Ba2GaO6Sb (space group No. 225), evaluated at temperature T = 300 K
functional: r2SCAN
frequency ω at which the normalized cumulative κL reaches 50%: 81 cm^-1
frequency ω at which the normalized cumulative κL reaches 90%: 263 cm^-1

monoclinic yttrium oxytungstate, evaluated at temperature T = 600 K
functional: r2SCAN
frequency ω at which the normalized cumulative κL reaches 50%: 57 cm^-1
frequency ω at which the normalized cumulative κL reaches 90%: 183 cm^-1

MgO6SnTe (space group No. 163), evaluated at temperature T = 600 K
functional: r2SCAN
frequency ω at which the normalized cumulative κL reaches 50%: 91 cm^-1
frequency ω at which the normalized cumulative κL reaches 90%: 211 cm^-1

Br5Eu2Rb (space group No. 140), evaluated at temperature T = 300 K
functional: r2SCAN+rVV10
frequency ω at which the normalized cumulative κL reaches 50%: 32 cm^-1
frequency ω at which the normalized cumulative κL reaches 90%: 76 cm^-1

Y4SnTe4 (space group C2/m), at 300 K
functional: r2SCAN+rVV10
frequency ω at which the normalized cumulative κL reaches 50%: 41 cm^-1
frequency ω at which the normalized cumulative κL reaches 90%: 105 cm^-1

Ba2AlSbO6 (space group Fm-3m), at 300 K
functional: r2SCAN
frequency ω at which the normalized cumulative κL reaches 50%: 77 cm^-1
frequency ω at which the normalized cumulative κL reaches 90%: 278 cm^-1

YInO3 (space group P63cm), at 600 K
functional: r2SCAN
frequency ω at which the normalized cumulative κL reaches 50%: 59 cm^-1
frequency ω at which the normalized cumulative κL reaches 90%: 135 cm^-1

tungsten sulfide selenide (space group No. 164), evaluated at temperature T = 600 K
functional: r2SCAN+rVV10
frequency ω at which the normalized cumulative κL reaches 50%: 77 cm^-1
frequency ω at which the normalized cumulative κL reaches 90%: 119 cm^-1